{"compound": "Ni2Co3Ru2", "space_group": "#8", "method": "PBEsol", "volume [Å³ per atom]": 11.2}